DFT results

monoclinic hafnia in P2_1/c, F_O–Sr_Hf center, charge -1, on the O site with 3 Hf at 2.04 to 2.14 Å, atom: F with 2 Hf at 2.07 to 2.20 Å, 1 Sr at 2.30 Å and 3 O at 2.43 to 2.67 Å, part of the defect
functional: r2SCAN ΔSCF
remark: such values missed their lab check, which had only other elements
F 1s XPS chemical shift vs. F on the O site (q = +1): -0.74 eV
initial-state term of ΔEB(F 1s) (reference: F on the O site, defect charge +1): -0.84 eV
final-state contribution to the F 1s core-level shift relative to F on the O site in charge state +1: 0.10 eV

clean (10-10)-oriented GaN surface, F atom (bonded to Mo, and to Ga of the surface; F-Mo 2.11 Å, F-surface Ga 2.04 Å; one of 2 alike) of intact adsorbed MoF6, surface coverage 1.01 nm⁻²
functional: PBEsol ΔSCF on r2SCAN+rVV10 geometries
remark: not checked against measurements
F 1s core-level shift (CLS) from the line of F bound to Mo in gas-phase MoF6: -3.55 eV

bare, unpassivated amorphous Al2O3, F atom (in F5W; bonded to W, and to Al of the surface; F-W 2.00 Å, F-surface Al 1.99 Å) of reacted WF6 (split into F5W (on Al and O) and F (on Al)), surface coverage 0.90 nm⁻²
functional: r2SCAN ΔSCF on r2SCAN+rVV10 geometries
remark: not checked against measurements; one small patch, and a learned potential made the glass; other products may be lower; less sure, as electrons probably drifted into a level that the hole pulls down
F 1s core-level shift (CLS) from the line of F bound to W in gas-phase WF6: -1.80 eV
F 1s BE shift due to final-state effects, referenced to F bound to W in WF6 vapor: -0.83 eV

clean Rh(111) surface, F atom (bonded to 3 Rh of the surface; one of 2 alike) of the adsorbed product of the step WF5* → WF4* + F* (earlier: WF6 dissociates at its bond to F), surface coverage 1.01 nm⁻²
functional: r2SCAN ΔSCF on r2SCAN+rVV10 geometries
remark: not checked against measurements; the product may have lower forms
F 1s BE shift (after adding the work function of the surface without adsorbates, reference: F attached to W in WF6 vapor): -5.61 eV
F 1s BE shift, initial-state part (adsorbate-free surface WF added, reference: F bonded to W in gas-phase WF6): -1.84 eV
electronic relaxation part of the work-function-corrected fluorine 1s XPS shift vs. F attached to W in WF6 vapour (Φ of the adsorbate-free surface added): -3.77 eV

clean (110)-oriented GaAs surface, F atom (bonded to B; F-B 1.34 Å) of intact adsorbed BF3, surface coverage 0.74 nm⁻²
functional: PBEsol ΔSCF on r2SCAN+rVV10 geometries
remark: not checked against measurements
F 1s core-level shift (CLS) from the line of F bound to B in gas-phase BF3: -3.86 eV

amorphous SiO2 with a surface Si-CH3 density of 4.1 nm⁻², F atom (in C4F5; bonded to C; F-C 1.30 Å) of reacted hexafluorobutadiene (split into C5H3F5 (with CH3 from the slab, with no bond to the surface) and F (on Si)), surface coverage 0.69 nm⁻²
functional: PBEsol ΔSCF on r2SCAN+rVV10 geometries
remark: not checked against measurements; one small patch, and a learned potential made the glass; other products may be lower
EB(F 1s) minus EB of F bonded to C in gaseous C4F6 (F–C 1.35 Å): -0.15 eV

Si(100)-(2×1) with one OH and one H coadsorbed on each dimer in a non-alternating arrangement along the row, F atom (in a molecule with no bond to the surface; bonded to Cl; accepting an H bond from O; one of 2 alike) of intact adsorbed ClF3, surface coverage 0.85 nm⁻²
functional: HSE06 ΔSCF on r2SCAN+rVV10 geometries
remark: not checked against measurements; the surface is metastable, as it has a lower form; at best metastable, as a reacted form is lower; less sure, as electrons probably drifted into a level that the hole pulls down
EB(F 1s) minus EB of F bonded to Cl in gaseous ClF3 (F–Cl 1.71 Å): -3.54 eV

clean W(110) surface, F atom (bonded to 2 W of the surface) of reacted ClF3 (split into Cl (on W) and 3 × F (on W)), surface coverage 0.88 nm⁻²
functional: PBEsol ΔSCF on r2SCAN+rVV10 geometries
remark: not checked against measurements; other products may be lower
ΔEB(F 1s) + Φ(adsorbate-free surface), relative to the average over 3 F bonded to Cl in gaseous ClF3: -3.67 eV

clean (100)-oriented TiN surface, F atom (bonded to Ta) of intact adsorbed TaF5, surface coverage 0.86 nm⁻²
functional: RPBE ΔSCF on r2SCAN+rVV10 geometries
remark: not checked against measurements
ΔEB(F 1s) + Φ(adsorbate-free surface), relative to the average over 5 F bonded to Ta in gaseous TaF5: -5.38 eV

fluorinated wurtzite ZnO(10-10) with 11.9 F per nm², F atom (in F6W; bonded to W; one of 2 alike) of reacted WF6 (split into F5W (on O and Zn) and F (on Zn)), surface coverage 0.75 nm⁻²
functional: r2SCAN ΔSCF on r2SCAN+rVV10 geometries
remark: not checked against measurements; the surface is metastable, as it has a lower form; other products may be lower; less sure, as electrons probably drifted into a level that the hole pulls down
F 1s core-level shift (CLS) from the line of F bound to W in gas-phase WF6: -1.31 eV
F 1s BE shift due to final-state effects, referenced to F bound to W in WF6 vapor: -1.23 eV